Calculated properties

We ran harmonic transition-state theory on r²SCAN+rVV10//rev-vdW-DF2 on the reaction Ru(C6H6)(chd)* + O* → Ru(C6H6)* + cyclo[CH(O)CH2CH2CHCHCH]* on Ru(10-11) (chd: 1,3-cyclohexadiene) (remark: the same calculation in rev-vdW-DF2 missed its lab check on barriers; the path may rise further; only an estimate, as no saddle converged) and found that its log10 of the forward rate constant in s⁻¹ (200 °C, per site at unit coverages) is -2.0, its log10 of the forward rate constant in s⁻¹ (300 °C, per site at unit coverages) is 0.7 and its log10 of the forward rate constant in s⁻¹ (400 °C, per site at unit coverages) is 2.7.
We ran harmonic transition-state theory on RPBE//rev-vdW-DF2 on the conversion of adsorbed C$_2$H$_5$ and adsorbed oxygen into adsorbed CH$_3$CH and adsorbed OH on Ir(100) and found that its log10 of the forward rate constant in s⁻¹ (200 °C, per site at unit coverages) is 6.2, its log10 of the forward rate constant in s⁻¹ (300 °C, per site at unit coverages) is 7.2, its log10 of the forward rate constant in s⁻¹ (400 °C, per site at unit coverages) is 8.0 and its log10 of the backward rate constant in s⁻¹ (300 °C, per site at unit coverages) is 4.0.
When the reaction cyclo[CCCHCHCH]* → CCHCHCHC* on Mo(110) precovered with 10.7 O per nm² (1.12 nm² of surface per periodic cell) is calculated with harmonic transition-state theory on RPBE//rev-vdW-DF2 (remark: the layer has a lower arrangement that the search missed), the log10 of the forward rate constant in s⁻¹ (200 °C) is 4.7, the log10 of the forward rate constant in s⁻¹ (300 °C) is 6.2 and the log10 of the forward rate constant in s⁻¹ (400 °C) is 7.2.
When the dissociation of adsorbed SiH$_2$I$_2$ into adsorbed SiH$_2$I and I on PF$_3$-precovered Ni/Si-terminated NiSi(111) (2.6 PF$_3$/nm²) (1.16 nm² of surface per periodic cell) is calculated with harmonic transition-state theory on r²SCAN+rVV10//rev-vdW-DF2 (remark: the same calculation in rev-vdW-DF2 missed its lab check on clean surfaces' barriers; it may split as it lands; the layer rearranges into a higher form than its reference, and a lower one may exist), the log10 of the forward rate constant in s⁻¹ (200 °C) is 6.4, the log10 of the forward rate constant in s⁻¹ (300 °C) is 7.6 and the log10 of the forward rate constant in s⁻¹ (400 °C) is 8.4.
When the step TiBr$_4$* + H* -> TiBr$_3$* + HBr* on Si-terminated C54 TiSi$_2$(111) at 17.6 H per nm² precoverage (1.36 nm² of surface per periodic cell) is calculated with harmonic transition-state theory on optB88-vdW//rev-vdW-DF2 (remark: the same calculation in rev-vdW-DF2 missed its lab check on clean surfaces' barriers; the surface itself rearranges; an adsorbed state may be short-lived; the layer has a lower arrangement that the search missed; the barrier may be too high, as the path starts above the reactants' lowest state; the layer rearranges into a higher form than its reference, and a lower one may exist; the search may have missed a lower arrangement of the layer; may include a further rebuilding of the surface; the path's real top is probably higher; only an estimate, as no saddle converged; may be too fast, as any rise to the separated fragments isn't counted), the log10 of the forward rate constant in s⁻¹ (200 °C, per site at unit coverages) is -11.8, the log10 of the forward rate constant in s⁻¹ (300 °C, per site at unit coverages) is -7.4 and the log10 of the forward rate constant in s⁻¹ (400 °C, per site at unit coverages) is -4.4.
We ran harmonic transition-state theory on RPBE//rev-vdW-DF2 on the reaction Si2H6* → 2 SiH3* on Co/Si-terminated CoSi(100) precovered with 13.7 Si per nm² (1.17 nm² of surface per periodic cell) (remark: the reactant is unbound in this method, so this means little) and found that its log10 of the forward rate constant in s⁻¹ (200 °C) is -0.7, its log10 of the forward rate constant in s⁻¹ (300 °C) is 1.4 and its log10 of the forward rate constant in s⁻¹ (400 °C) is 2.9.
When the reaction ZrCpCl3* + Al(CH3)3* → Al(CH3)3Cl* + ZrCpCl2* on Al-terminated D023-ZrAl3(110) is calculated with harmonic transition-state theory on RPBE//rev-vdW-DF2 (remark: only an estimate, as no saddle converged), the log10 of the forward rate constant in s⁻¹ (200 °C, per site at unit coverages) is 4.5, the log10 of the forward rate constant in s⁻¹ (300 °C, per site at unit coverages) is 5.9, the log10 of the forward rate constant in s⁻¹ (400 °C, per site at unit coverages) is 6.9 and the log10 of the backward rate constant in s⁻¹ (300 °C, per site at unit coverages) is 2.4.
When the reaction Al(C2H5)2(Cp)* → Al(C2H5)(Cp)* + C2H5* on Al-terminated NiAl(100) is calculated with harmonic transition-state theory on r²SCAN+rVV10//rev-vdW-DF2 (remark: the same calculation in rev-vdW-DF2 missed its lab check on barriers; an adsorbate's ring lies on the surface, and has nearly left its metal), the log10 of the forward rate constant in s⁻¹ (200 °C) is 8.4, the log10 of the forward rate constant in s⁻¹ (300 °C) is 9.2, the log10 of the forward rate constant in s⁻¹ (400 °C) is 9.8 and the log10 of the backward rate constant in s⁻¹ (300 °C, per site at unit coverages) is 6.7.
We ran harmonic transition-state theory on r²SCAN+rVV10//rev-vdW-DF2 on CH$_2$CHCHCH* dissociation to CH$_2$CHCCH* + H* at the (100) surface of rhodium (remark: the same calculation in rev-vdW-DF2 missed its lab check on barriers) and found that its log10 of the forward rate constant in s⁻¹ (200 °C) is 11.8, its log10 of the forward rate constant in s⁻¹ (300 °C) is 12.0, its log10 of the forward rate constant in s⁻¹ (400 °C) is 12.2 and its log10 of the backward rate constant in s⁻¹ (300 °C, per site at unit coverages) is 6.5.
When the surface step HfF* + H* → Hf* + HF* on a HfN(100) surface terminated by both Hf and N is calculated with harmonic transition-state theory on RPBE//rev-vdW-DF2 (remark: freeing the products takes more than this barrier; a lower minimum lies just before the saddle; only an estimate, as no saddle converged; a reactant or product has no intact minimum), the log10 of the forward rate constant in s⁻¹ (200 °C, per site at unit coverages) is -19.2, the log10 of the forward rate constant in s⁻¹ (300 °C, per site at unit coverages) is -13.7 and the log10 of the forward rate constant in s⁻¹ (400 °C, per site at unit coverages) is -9.8.
We ran harmonic transition-state theory on rev-vdW-DF2 on the reaction Si3H8* → SiH3SiHSiH3* + H* on Si-terminated tetragonal MoSi2(112) precovered with 3.6 (Cp) per nm² (1.65 nm² of surface per periodic cell) (remark: this method missed its lab check on clean surfaces' barriers; the barrier may be too high, as the path starts above the reactants' lowest state; the layer rearranges into a higher form than its reference, and a lower one may exist; the search may have missed a lower arrangement of the layer) and found that its log10 of the forward rate constant in s⁻¹ (200 °C) is -2.2, its log10 of the forward rate constant in s⁻¹ (300 °C) is 0.2, its log10 of the forward rate constant in s⁻¹ (400 °C) is 1.8 and its log10 of the reaction probability per collision from the gas (300 °C, if the layer doesn't block it) is -13.5.
When the reaction of adsorbed Al(CH$_3$)$_2$ with adsorbed CuCl to form adsorbed Al(CH$_3$)$_2$Cl and an adsorbed copper atom on Al/Cu-terminated η2-CuAl(001), with cell axes ordered b < c < a is calculated with harmonic transition-state theory on rev-vdW-DF2 (remark: this method missed its lab check on barriers), the log10 of the forward rate constant in s⁻¹ (200 °C, per site at unit coverages) is 9.8, the log10 of the forward rate constant in s⁻¹ (300 °C, per site at unit coverages) is 10.3, the log10 of the forward rate constant in s⁻¹ (400 °C, per site at unit coverages) is 10.7 and the log10 of the backward rate constant in s⁻¹ (300 °C, per site at unit coverages) is 11.0.
We ran harmonic transition-state theory on rev-vdW-DF2 on Al(C$_2$H$_5$)(dmap)* → Al(C$_2$H$_5$)* + dmap* on the Al-terminated Ni$_2$Al$_3$(10$\bar{1}$1) surface (dmap: 1-dimethylamino-2-propoxide) (remark: this method missed its lab check on barriers; DFT didn't follow the whole path) and found that its log10 of the forward rate constant in s⁻¹ (200 °C) is 4.7, its log10 of the forward rate constant in s⁻¹ (300 °C) is 6.2, its log10 of the forward rate constant in s⁻¹ (400 °C) is 7.2 and its log10 of the backward rate constant in s⁻¹ (300 °C, per site at unit coverages) is 4.3.
We ran harmonic transition-state theory on RPBE//rev-vdW-DF2 on the reaction SiH3CH3* → SiH2CH3* + H* on Si-terminated CoSi2(111) precovered with 16.1 Si per nm² (1.12 nm² cell) (remark: the reactant is unbound in this method, so this means little) and found that its log10 of the forward rate constant in s⁻¹ (200 °C) is 4.4, its log10 of the forward rate constant in s⁻¹ (300 °C) is 5.7 and its log10 of the forward rate constant in s⁻¹ (400 °C) is 6.6.
We ran harmonic transition-state theory on r²SCAN+rVV10//rev-vdW-DF2 on AlH(CH$_3$)Cl* dissociation into AlHCl* and CH$_3$* on the Al/Ru-terminated RuAl(110) surface (remark: the same calculation in rev-vdW-DF2 missed its lab check on barriers; only an estimate, as no saddle converged; the slab's lower magnetic state isn't used) and found that its log10 of the forward rate constant in s⁻¹ (200 °C) is 9.8, its log10 of the forward rate constant in s⁻¹ (300 °C) is 10.2, its log10 of the forward rate constant in s⁻¹ (400 °C) is 10.4, its log10 of the backward rate constant in s⁻¹ (300 °C, per site at unit coverages) is 8.5 and its log10 of the reaction probability per collision from the gas (300 °C) is 0.0.
When the elementary step cyclo[CCHCH$_2$CH$_2$CHCHCH$_2$CH]* → cyclo[CCH$_2$CH$_2$CHCCHCH$_2$CH]* + H* on the Pt(111) surface is calculated with harmonic transition-state theory on optB88-vdW//rev-vdW-DF2 (remark: the same calculation in rev-vdW-DF2 missed its lab check on barriers), the log10 of the forward rate constant in s⁻¹ (200 °C) is 7.6, the log10 of the forward rate constant in s⁻¹ (300 °C) is 8.5, the log10 of the forward rate constant in s⁻¹ (400 °C) is 9.1 and the log10 of the backward rate constant in s⁻¹ (300 °C, per site at unit coverages) is 5.9.